Simulation summary

Formula & Symmetry & Case & Functional & Remark & Result \\
\hline
CaPtP & P2$_{1}$3, cubic & - & DFT-PBEsol & - & density of states within about 0.4 eV of the Fermi level 0.333 states/eV per atom; shear modulus (Hill average) 32.94 GPa; Young's modulus (Hill average) 89.05 GPa; elastic constant C11 133.5 GPa; elastic constant C12 83.56 GPa; elastic constant C44 39.65 GPa \\
TiMnGaC & P$\bar{6}$m2, hexagonal & - & HSE12 & - & density of states within about 0.4 eV of the Fermi level 0.315 states/eV per atom; spin polarisation near the Fermi level 17.42 %; largest spin moment on one atom 3.262 μB \\
SrAuAg & Pnma, orthorhombic & Ba on the Sr site, 1/8 substitution & DFT-HSE06 & - & density of states within about 0.4 eV of the Fermi level 0.294 states/eV per atom \\
TiTaW & P3m1, trigonal & Mn on the Ta site, 1/9 substitution & DFT-r2SCAN & - & density of states within about 0.4 eV of the Fermi level 1.040 states/eV per atom \\
Ca$_{2}$FeO$_{3}$Br & P4/nmm, tetragonal & - & DFT (LDA) & not the ground state & density of states within about 0.4 eV of the Fermi level 0.341 states/eV per atom; largest spin moment on one atom 3.634 μB \\
SrNi$_{4}$Cu$_{8}$ & I4/mmm, tetragonal & Co on the Cu site (9-fold site), 12.5% Co doping & DFT-HSE06 & - & density of states within about 0.4 eV of the Fermi level 0.269 states/eV per atom; spin polarisation near the Fermi level -1.72 %; net spin moment of the cell 4.77 μB; largest spin moment on one atom 2.322 μB \\
Hf3TiSe8 & P2/m & - & HSE06+D3(BJ) & - & density of states within about 0.4 eV of the Fermi level 0.024 states/eV per atom \\
Pd$_{6}$CuIn$_{5}$ & C2/m, monoclinic & - & DFT-PBEsol & - & density of states within about 0.4 eV of the Fermi level 0.378 states/eV per atom \\
Hf$_{3}$AuGa$_{3}$ & C2/m, monoclinic & - & DFT-PBEsol & - & density of states within about 0.4 eV of the Fermi level 0.537 states/eV per atom \\
Hf$_{2}$V$_{2}$C$_{3}$N & Pmmm, orthorhombic & neutral vanadium vacancy (next to 4 C and 2 N), 32 atoms per supercell & DFT-PBEsol & - & density of states within about 0.4 eV of the Fermi level 0.450 states/eV per atom \\
cabriite (Pd$_{2}$CuSn) & - & neutral Cu vacancy (next to 8 Pd and 4 Sn), 32 atoms per supercell & HSE12s & - & density of states within about 0.4 eV of the Fermi level 0.356 states/eV per atom \\
CaAgAl6 & P4/mmm & Pb substituting for Al (4-fold site), 1 in 24 & DFT-r2SCAN & - & density of states within about 0.4 eV of the Fermi level 0.245 states/eV per atom \\